[vdW-DF] TaVW2 (space group Pmmm): E_f = -0.1 eV per atom
[DFT-PBE] Mg2SnTiO6 (space group P4/mmm): me* = 0.29 mₑ
[DFT (LDA)] chalcopyrite CdGeAs2: lowest zone-center optical phonon frequency (negative if imaginary) = 44.33 cm-1
[PET-MAD-S 1.6+D3(BJ) (machine-learned potential)] BiSbSTe2 (space group R3m): modulus of rigidity (Hill average) = 19.56 GPa, aggregate Young's modulus Y (VRH) = 49.46 GPa, C11 = 74.24 GPa, C12 = 24.10 GPa, C13 = 22.03 GPa, C33 = 42.03 GPa
[DFT-PBEsol] MgCd3S4 (space group Pm), on the lattice of MgZn3S4: reciprocal of the direction-averaged inverse hole effective mass = 0.508 mₑ
[MACE-MPA-0 (machine-learned potential)] Ca2OsH6 (space group Fm-3m), +2% biaxial strain in the (110) plane, other dimensions held: lowest zone-center optical phonon frequency (negative if imaginary) = 134.1 cm-1
[DFT-PBEsol] Cu3PS4 (space group Pmn21): computed VBM–CBM gap = 1.0 eV
[DFT-PBEsol] InGaO3 (space group R3c): bulk elastic modulus = 176 GPa